As measured, unstrained ZnIn2Te4 (I-4) has a smallest direct gap of 1.87 eV (reflectivity). We ran HSE06@PBE on ZnIn2Te4 [I-4] (-1% biaxial strain in the (001) plane) and found that its theoretical lowest direct bandgap is 1.636 eV.